Task: estimate the DFT (PBEsol) result for a (110) slab of PtNiAl₂ (Fm3̄m, No. 225) (8.4 Å thin film).
Answer: calculated energy band gap 0.00 eV

Q: What does r2SCAN+rVV10 give for Hf₂NiC (Cmcm, No. 63)?
A: The calculated energy band gap is 0.00 eV.